DFT results

r2SCAN run on MnPdPt2 in P4/mmm, (111) surface finished: work function = 5.0 eV